Formula; System; Method; Remark; Ec,int from the path's maximum slope, forward direction [MV/cm]; Intrinsic coercive field from the maximum slope of the switching path, backward [MV/cm]
Y–Si co-doped polar o-phase ZrO2 (Pca2_1) with Y on 6.25% and Si on 3.12% of cation sites, compensated by vacancies on 1.56% of O sites; zero stress, single Zr29Y2SiO63 SQS, homogeneous polarization switching via the tetragonal phase; r2SCAN+rVV10; "this method missed its lab check; real films switch at far lower fields"; 13.8; 11.0
polar orthorhombic (Pca21) Hf0.75Zr0.25O2 with uncompensated vacancies on 4.69% of the O sites; stress-free, one quasi-random Hf24Zr8O61 cell, uniform polarization reversal with oxygen crossing the cation planes, through Pbcm; DFT-r2SCAN; "the same calculation in r2SCAN+rVV10 missed its lab check; real films switch at far lower fields"; 16.1; 15.0
magnesium-doped wurtzite ZnO (66.7% of cation sites); film orientation (0001), biaxial strain -1%, one Mg32Zn16O48 SQS, switching path: uniform, via layered hexagonal; r2SCAN+rVV10; "this method missed its lab check; real films switch at far lower fields"; 26.0; 26.0
Si-substituted Pca2₁ HfO2, 6.25% of cation sites; (111) epitaxial film, biaxial strain of 0%, alloy modelled by one Hf30Si2O64 SQS, spatially uniform switching via a tetragonal structure; DFT-r2SCAN; "the same calculation in r2SCAN+rVV10 missed its lab check; the tetragonal structure is distorted; real films switch at far lower fields"; 10.0; 7.3